Computed values

* Ga5AlAs4Bi2 (P3m1, trigonal): DFT (r2SCAN) energy of formation -0.3 eV/atom